Calculated properties

r²SCAN+rVV10 predicts that Bi2SbSe4 [C2/m] has a formation energy per atom of -0.3 eV atom⁻¹. r²SCAN+D4 gives Li1 O2 Ta1 [P6_3/mmc, hexagonal] a formation energy per atom of -2.6 eV atom⁻¹. DFT-r2SCAN gives Cd1 Cu2 S1 Sn1 Te3 [Cm, monoclinic] a formation energy per atom of -0.3 eV atom⁻¹. DFT-r2SCAN gives Y2MgAg3 [P-3m1] a formation energy per atom of -0.3 eV atom⁻¹.